With VASP (r2SCAN), we obtain for Cd-doped GaP (3×10¹³ cm⁻³) under +0.1% strain a binding energy of 72.2 meV and a freeze-out temperature of 81.1 K.
Calculations on Ge-doped GaAs (2×10¹³ cm⁻³) under +0.6% strain with VASP (PBEsol) yield a binding energy of 20.5 meV, a rms radius of 4.52 nm and a freeze-out temperature of 31.4 K.
Calculations on +0.45%-strained Si with [Ga] = 4 × 10¹⁴ cm⁻³ with VASP (PBEsol) yield a binding energy of 41.0 meV and a rms radius of 2.61 nm.
With effective-mass theory with HSE06 parameters and dopant level, we obtain for Cd-doped InP (1×10¹⁵ cm⁻³) under +0.53% strain a binding energy of 40.3 meV and a rms radius of 2.52 nm.
With VASP (r2SCAN), we obtain for Si:Al ([Al] = 1×10¹³ cm⁻³, strain ε = +0.5%) a binding energy of 38.7 meV and a rms radius of 2.73 nm.